| formula | space group | case | method | median mean free path of heat-carrying phonons [nm] | v_median of heat-carrying phonons [km s⁻¹] | median relaxation time τ of the heat carriers [ps] |
|---|---|---|---|---|---|---|
| NiCu2O2 | C2/c | for T = 300 K | r2SCAN+U | 15 | 2.0 | 6.8 |
| A15 AuV3 | - | for T = 300 K | DFT-r2SCAN | 56 | 2.1 | 27 |